DFT results

| compound | space group | case | functional | remark | result |
|---|---|---|---|---|---|
| Sn₂PtSSe₅ | P3m1 | - | LDA (VWN) | doubtful: the gap is so narrow that the bands may be crossed or inverted | calculated direct band gap 0.750 eV |
| YGaV₂O₈ | I4̄ | using the YScV₂O₈ cell parameters | HSEsol | - | calculated direct band gap 3.176 eV |
| ordered Mg₀.₂₅Hg₀.₇₅O | Pmmm | - | MACE-MPA-0 (machine-learned potential) | doubtful: it relaxed to a cell whose proportions differ from the given one's by over 8%; without LO-TO splitting | highest optical phonon frequency at Γ 530 cm^-1 |
| In₇P₂As₃Sb₂ | R3m | - | PET-OMat-S (machine-learned potential) | - | atomic volume 30.6 Å³ per atom |
| BeAg₂PbTe₄ | I4̄2m | - | WC | - | density of states N(E) averaged over approximately E_F ± 0.2 eV 0.517 states/eV per atom |
| AgCuHgPbTe₄ | I4̄ | - | r2SCAN | - | atomic volume 32.9 Å³ per atom |
| NaCsSeO₄ | I4̄ | - | r2SCAN | - | calculated direct band gap 4.610 eV |
| Fr₂MgTe₂ | Ibam | - | DD-PBE0 | - | calculated direct band gap 3.465 eV |
| FeRh₂In | P4/mmm | uniaxial strain ε = -4.5% along [100] | MACE-MPA-0 (machine-learned potential) | without LO-TO splitting | highest optical phonon frequency at Γ 208 cm^-1 |
| CoNi3Fe2 | P2/m | - | HSE06 | doubtful: the cell isn't fully relaxed | calculated bandgap 0.00 eV |
| ZnGa₂SiP₄ | I4̄2m | - | rev-vdW-DF2 | - | ΔE_f -0.36 eV atom⁻¹ |
| Al4NAs2P | I-4 | - | HSE06 | - | ΔE_f -0.73 eV atom⁻¹ |
| TiCu2Ga | F-43m | - | RPA@r2SCAN | - | total energy with respect to the Fm3̄m structure 73.52 meV atom⁻¹ |
| Y₃Fe₂Zn | P4/mmm | - | PBEsol | - | net magnetic moment μ 0.42 μB per atom |
| ordered Cd₀.₂₅Hg₀.₇₅Se₀.₂₅Te₀.₇₅ | R3m | - | PET-MAD-S 1.6 (machine-learned potential) | without LO-TO splitting | highest optical phonon frequency at Γ 161 cm^-1 |
| RbKPtH2 | R3m | - | PBEsol | - | atomic volume 26.0 Å³ per atom |
| Au₃Mn₂ | I4/mmm | - | PBEsol | not the ground state | density of states N(E) averaged over approximately E_F ± 0.2 eV 0.442 states/eV per atom; spin polarization near the Fermi level -26.59 %; shear modulus (VRH average) 35.68 GPa; Young's modulus E in the Hill approximation 99.00 GPa; largest on-site spin moment 3.888 Bohr magnetons; Poisson's ratio (Voigt–Reuss–Hill average) 0.387 |
| TlIn₄I₅ | Immm | - | HSE06 | - | atomic volume 43.8 Å³ per atom |
| Rb2CaCd2Te4 | C2/m | on the lattice of Cs2CaCd2Te4 | evGW0@PBEsol | - | calculated bandgap 2.34 eV |
| chalcopyrite magnesium silicon nitride | I4̄2d | +3% biaxial strain parallel to (001), zero out-of-plane strain | r2SCAN | - | mean nearest-neighbor separation 1.869 Å; shortest Si–neighbor distance in the first coordination shell 1.774 Å; longest Si–neighbour distance in the first coordination sphere 1.774 Å |
| scheelite SrWO4 | I41/a | -1.5% uniaxial strain along [110] | r2SCAN | - | atomic volume 14.6 Å³ per atom |
| ordered ZrS₁.₅Te₀.₅ | P3m1 | - | TM | - | density of states N(E) averaged over approximately E_F ± 0.2 eV 0.243 states/eV per atom |
| Ba₂MgO₃ | Immm | - | PBEsol | without LO-TO splitting | highest optical phonon frequency at Γ 415 cm^-1 |
| Ca₂RhPt₃ | R3̄m | - | PET-OMat-S (machine-learned potential) | - | ΔE_f -0.85 eV atom⁻¹ |